## IrAl(110) slab with one Cl atom substituted at the Ir site 4.4 Å below its Al/Ir-terminated surface
rev-vdW-DF2 results
remark: this method missed its lab check on pure metals
Cl_Ir defect formation energy with chemical potentials fixed by gas-phase HCl minus ½ H2 for Cl and the elemental solid for Ir: 5.11 eV

## gas-phase dissociative ionization e⁻ + ZrCl2(NEtMe) → ZrCl2⁺ + NEtMe + 2 e⁻
B2GP-PLYP-D3(BJ)//ωB97X-D3(BJ) results
remark: not checked against measurements
0 K thermochemical threshold energy: 11.45 eV

## gas-phase dissociative electron attachment e⁻ + BMe2(StBu) → BMe2 + StBu⁻
r²SCAN-D4//ωB97X-D3(BJ) results
remark: not checked against measurements
0 K thermochemical threshold energy: 2.34 eV

## zincblende AlSb, point defect C(Al), [defect] = 1×10²⁰ cm⁻³, q = +1, ignoring scattering from mobile carriers
PBEsol (partly with r²SCAN force constants) + T-matrix and Boltzmann transport results
remark: the same calculation in r2SCAN missed its lab check on dopants that give free carriers; the defect's scattering is probably a little low
mean phonon-defect scattering rate τ⁻¹ at 0.5 THz from the force-constant perturbation V_K alone: 0.025 ns⁻¹
mean phonon-defect scattering rate τ⁻¹ at 1 THz from the force-constant perturbation V_K alone: 0.81 ns⁻¹
mean phonon-defect scattering rate τ⁻¹ at 1.5 THz from the force-constant perturbation V_K alone: 26 ns⁻¹
mean phonon-defect scattering rate τ⁻¹ at 2 THz from the force-constant perturbation V_K alone: 92 ns⁻¹
mean phonon-defect scattering rate τ⁻¹ at 3 THz from the force-constant perturbation V_K alone: 61 ns⁻¹

## short-circuited Al(111)/wurtzite Al0.67Sc0.33N(0001)/Al(111) capacitor, 8 cation planes thick, ordered alloy with zigzag chains of the rarer cation, fcc Al strained to fit the film, abrupt single-domain model, with 1/3 N removed and 1/3 O added for each outermost cation at its top interface, polarized away from the top interface, planes counted from the interface that the polarization points away from
r²SCAN+rVV10 results
remark: not checked against measurements
N(E_F) in cation plane 1: 0.033 per eV per cation
N(E_F) in cation plane 2: 0.0024 per eV per cation
N(E_F) in cation plane 3: 0.00037 per eV per cation
N(E_F) in cation plane 4: 5.7e-05 per eV per cation
N(E_F) in cation plane 5: 0.00012 per eV per cation
N(E_F) in cation plane 6: 0.00055 per eV per cation

## zinc-blende AlAs in F-43m, interstitial Li
r²SCAN with HSE06 band edges + a hydrogenic model with r²SCAN's band mass results
remark: a lower state may be missing
(+/0) CTL above the VBM: 2.05 eV
donor ionization energy (+/0): 0.04 eV

## solution-phase equilibrium [NbOCl(OH)3(H2O)]⁻ ⇄ [NbOCl(OH)4]²⁻ + H⁺ (solvent: water)
DLPNO-CCSD(T)/CBS//B3LYP-D4 plus ωB97M-V/SMD solvation with no outer waters and a literature proton hydration energy results
remark: the same calculation in ωB97M-V/SMD missed its lab check; the method's mean absolute error on like measurements is 4.4 log units
pKa value at 25 °C: 11.6

## reaction Ru(chd)(CO)3(g) + 3 O3(g) → Ru(s) + C6H6(g) + 3 CO2(g) + H2(g) + 3 O2(g), chd: 1,3-cyclohexadiene
optB88-vdW//rev-vdW-DF2 results
remark: this method missed its lab check, putting depositions too far uphill
ΔE_elec of reaction: -11.05 eV
free energy of reaction, ΔG_r, at 200 °C and a partial pressure of 1 bar for each gas: -13.61 eV
free energy of reaction, ΔG_r, at 300 °C and a partial pressure of 1 bar for each gas: -14.11 eV
free energy of reaction, ΔG_r, at 400 °C and a partial pressure of 1 bar for each gas: -14.60 eV

## the reaction Ni(acac)2* → Ni(acac)* + acac* on Al/Ni-terminated NiAl(110) precovered with 12.2 Al per nm², 1.64 nm² cell, acac: acetylacetonate
r²SCAN+rVV10//rev-vdW-DF2 results
remark: the same calculation in rev-vdW-DF2 missed its lab check on clean surfaces' barriers; the barrier may be far too high, as the path may not begin at the reactant's lowest pose; the saddle has no imaginary mode on a rigid slab; the saddle is mainly another motion than the bond's breaking
TS energy vs. gas-phase reactant: -3.41 eV

## wurtzite Al0.75Sc0.25N with 8.33% Y on the cation sublattice, (0001)-oriented film at +1% biaxial strain, single Al32Sc12Y4N48 special quasirandom structure
r²SCAN+rVV10 results
remark: this method missed its lab check
kt²: 21.4 %

## amorphous SiO2 with 4.1 OH per nm², etch step (*O)3SiF + H2O(g) + H2O(g) → (*O)2SiF(OH) + *OH + H2O(g) (H2O breaking the Si-O back bond, with a second H2O as the proton's relay), at the Si that starts bonded to F at 1.58, O at 1.60, O at 1.61 and O at 1.63 Å, whose 1.61 Å bond breaks, 1.45 nm² cell
HSE06-D3(BJ)//r²SCAN+rVV10 with a ωB97M-V cluster correction results
remark: not checked against measurements; one patch of a glass that a learned potential made; one site of one small amorphous model; the reference surface relaxed to a lower form; the surface is metastable, as it has a lower form
simultaneous adsorption energy of both reactant molecules (below zero when bound): -1.13 eV

## TaBr4* → TaBr3* + Br* on the Al-terminated Al3Ta(110) surface
optB88-vdW//rev-vdW-DF2 results
remark: this method puts whole depositions too far uphill
surface reaction energy ΔE, each adsorbate in its own cell: -0.09 eV

## beta-Si3N4 in P63/m, point defect Fe(i), total spin moment of 2 μB in the 0 charge state and 3 μB in the -1 charge state, with a metastable structure in the 0 charge state
r2SCAN results
remark: a lower electronic state was found; such barriers missed their lab check, and real ones can be far lower
non-radiative electron-capture barrier by Marcus theory, starting from charge state 0: 1.16 eV
E_b (Marcus), hole capture, q = -1: 0.52 eV

## amorphous Ga-Zn oxide (Ga:Zn = 1:1), O atom (neighbours Ga at 1.82 Å (which has 3 O), Ga at 1.88 Å (4 O), Zn at 2.04 Å (4 O); 3.07 Å from the defect) at an O vacancy (charge +1; the missing O was bonded to 2 Ga and 1 Zn; nearest metals Ga at 1.9 Å, Zn at 2.2 Å, Ga at 2.9 Å, Ga at 3.0 Å and Ga at 3.6 Å)
r2SCAN results
remark: a learned potential made the glass; this form is never the stable one in HSE06
integrated s spin density within the atom's PAW sphere: 0.005 electrons
l = 1 projected spin population in the atom's PAW augmentation sphere: 0.080 electrons

## the hcp Ru(0001) / 15 atomic planes of Ta-terminated rock-salt TaN(111) / hcp Ru(0001) junction, listed from the bottom up, matched at 4:3:4 surface cells, strained by up to 0.3%, each crystal's close-packed rows turned from the last one's by 30° then 30°
PBEsol + Landauer transport results
remark: the same calculation in r2SCAN missed its lab check on sharp joins of pure metals; an idealized interface; a lower structure may exist
specific resistance: 2.00 fΩ m²
mean electron reflectivity: 76.8 %
areal Landauer conductance: 0.3839 ×10¹⁵ S/m²

## wurtzite Al0.67Sc0.33N alloyed with Mg and Ti at 2.08% and 2.08% of the cation sites, respectively, zero stress, single Al30Sc16TiMgN48 SQS, lowest-energy unconstrained switching path found, 48 f.u. reversed
PBEsol results
remark: not checked against measurements
energy barrier for polarization reversal: 33.3 meV per formula unit

## RuO4 on an initially clean, non-crystalline InGaZnO4 surface, not dissociated, surface concentration 0.86E14 cm-2
RPBE-D3//r²SCAN+rVV10 results
remark: not checked against measurements; one small patch, and a learned potential made the glass
adsorption energy, negative when adsorption is favourable: -0.33 eV

## gaseous Ni(MeCp)H, name: hydrido(methylcyclopentadienyl)nickel
ωB97M-V//ωB97X-D3(BJ) results
remark: not checked against measurements; the double hybrid and the other functionals disagree
vertical first electron affinity: 1.00 eV
adiabatic electron affinity: 1.22 eV

## gaseous Mo(CO)6, 10 Pa in N2 carrier gas at 100 Pa
unimolecular rate theory on PBE0-D3(BJ) results
remark: the same calculation in ωB97M-V missed its lab check on main-group rates
log k upper limit (base 10, k in s⁻¹) for total one-step unimolecular decomposition at 100 °C: -5.1
log k upper limit (base 10, k in s⁻¹) for total one-step unimolecular decomposition at 200 °C: 0.0
log k upper limit (base 10, k in s⁻¹) for total one-step unimolecular decomposition at 300 °C: 3.2
log k upper limit (base 10, k in s⁻¹) for total one-step unimolecular decomposition at 400 °C: 5.1
lower-limit temperature for total one-step unimolecular decomposition at 0.01 s⁻¹: 155 °C

## TiN in Fm-3m, under equibiaxial tensile strain in the (110) plane, relaxed along the normal
r2SCAN results
remark: run without spin, though a magnetic state lies lower at the highest stress
ε_zz at ε_xx = ε_yy = 0.8%: -0.5 %
ε_zz at ε_xx = ε_yy = 2%: -1.1 %
ε_zz at ε_xx = ε_yy = 4%: -2.1 %
ε_zz at ε_xx = ε_yy = 6%: -3.1 %
ε_zz at ε_xx = ε_yy = 8%: -3.8 %

## β-ZrF4(100) with one extra ZrF4 unit, reaction Zr* + 4 F* + 2 Al(CH3)3(g) → ZrF2(CH3)2(g) + 2 AlF(CH3)2(g) at the added Zr atom (originally bonded to 6 F), surface area of 1.54 nm² per cell
rev-vdW-DF2//r²SCAN+rVV10 results
remark: r2SCAN+rVV10 missed its lab check on which materials etch
overall ΔE per removed atom: 1.90 eV

## gas-phase reaction MoCl3(OiPr)2 → MoCl3(OiPr) + OiPr
a collision-limit estimate on ωB97M-V//PBE0-D3(BJ) results
remark: not checked against measurements; unsure, as CCSD(T) disagrees
log10 of the upper limit to the high-pressure-limit rate constant (s⁻¹) at 200 °C: -7.6
log10 of the upper limit to the high-pressure-limit rate constant (s⁻¹) at 300 °C: -2.7
log10 of the upper limit to the high-pressure-limit rate constant (s⁻¹) at 400 °C: 0.7

## Σ61 (954)[-111] symmetric tilt grain boundary in bcc W
PBEsol with spin–orbit coupling + Landauer transport results
remark: the same calculation in r2SCAN missed its lab check
specific resistance: 1.29 fΩ m²
mean electron reflectivity: 50.2 %
areal Landauer conductance: 0.3891 ×10¹⁵ S/m²

## cyclo[CH(SiCl2)CHCHCHCH](ads) → Cp(ads) + SiCl2(ads) on the Si-terminated (111) surface of C54-TiSi2
harmonic transition-state theory on RPBE//rev-vdW-DF2 results
base-10 logarithm of the forward reaction rate constant in s⁻¹ at 200 °C: 7.5
base-10 logarithm of the forward reaction rate constant in s⁻¹ at 300 °C: 8.4
base-10 logarithm of the forward reaction rate constant in s⁻¹ at 400 °C: 9.0